DFT results

Task: estimate the r²SCAN shifted to the HSE06 gap result for Ag6Au2Se3S (space group C2).
Answer: n (E ∥ b, λ = 589 nm) 3.33, refractive index n for 589 nm light polarised almost normal to the a–b plane 3.36 and n(589 nm) at 4° from the a axis 3.41

Task: estimate the r2SCAN result for trigonal NbAgTeO₆ (space group P3̄1c).
Answer: enthalpy of formation -1.6 eV/atom

Task: estimate the HSE06 result for SrAcCuO4 (space group Cmcm).
Answer: calculated band-gap energy 1.9 eV

Task: estimate the r2SCAN result for Nb8O3(PO4)(P2O7)7 (space group P1).
Answer: elastic modulus c45 4.2 GPa, elastic modulus c46 3.0 GPa and elastic modulus c56 -12.1 GPa

Task: estimate the r2SCAN result for V10Ge6N (space group P-31m).
Answer: distance between the nearest vanadium and nitrogen atoms 2.05 Å, dNN(V–V) 2.45 Å and distance between the nearest vanadium and germanium atoms 2.53 Å

Task: estimate the r²SCAN+rVV10 result for Rb2MnSiTe4 (space group I-42m).
Answer: me* 0.49 m0

Task: estimate the r2SCAN result for rhombohedral CuY₈Se₄S₃ (space group R3̄m).
Answer: density of states at the Fermi level 0.57 per eV per atom

Q: What does r2SCAN give for orthorhombic Th₃Li₄Si₄ (space group Immm)?
A: The dNN(Si–Si) is 2.43 Å, the dNN(Li–Li) is 2.51 Å, the distance between the nearest lithium and silicon atoms is 2.62 Å, the distance between the nearest thorium and silicon atoms is 3.09 Å and the distance between the nearest lithium and thorium atoms is 3.11 Å.

Task: estimate the r2SCAN result for Y3Au3Ga8 (space group C2/m).
Answer: bare Drude plasma energy 3.64 eV, lowest unscreened intraband plasma energy over electric-field directions 2.81 eV, lowest plasmon energy ħω_pl 13.90 eV, −ε1/ε2 at 633 nm 0.11, solar-weighted absorptance of an optically thick sample 37 % and luminous transmittance of a 10 nm thick film 18 %

Task: estimate the r2SCAN result for rhombohedral ZrHfN₂ (space group R3̄m).
Answer: Zr quadrupolar coupling constant CQ (absolute value) 4.42 MHz, highest pure quadrupole resonance frequency of zirconium 1.32 MHz and EFG Vzz (N) 0.01 ×10²¹ V/m²

Q: What does r²SCAN+rVV10 give for monoclinic In₂CuSe₂S₂ (space group C2)?
A: The log-log slope of magnetic moment versus volume is 5.40 and the hydrostatic bulk modulus is 38.6 GPa.

Task: estimate the r2SCAN result for Er2Ni3Si5 (space group Ibam).
Answer: mean atomic volume 15 Å³/atom

Task: estimate the r2SCAN result for tetragonal Al₄Au₂YSi (space group P4/nmm).
Answer: 450 nm reflectance 50 %, 550 nm reflectance 52 %, 633 nm reflectance 50 % and 650 nm reflectance 50 %

Task: estimate the r2SCAN result for monoclinic Ga₂RuLu (space group P2₁/m).
Answer: avg. Bader vol. (Lu) 14.6 Å3, avg. Bader vol. (Ru) 20.8 Å3 and avg. Bader vol. (Ga) 16.9 Å3

Task: estimate the r²SCAN+rVV10 result for triclinic Ca(OH)Cl·4H₂O (space group P1̄).
Answer: m* of holes at 12° from the normal to (001) 2.1 m0 and valence-band hole effective mass at an angle of 12° to a 24 m0

Q: What does r²SCAN+rVV10 give for Ba2UMg2As4 (space group C2/m)?
A: The N_5d(EF) of Ba in states/(eV·Ba atom) is 0.063, the N_6d(EF) of U in states/(eV·U atom) is 0.075, the N_5f(EF) of U in states/(eV·U atom) is 1.34, the N_4s(EF) of As in states/(eV·As atom) is 0.002 and the N_4p(EF) of As in states/(eV·As atom) is 0.067.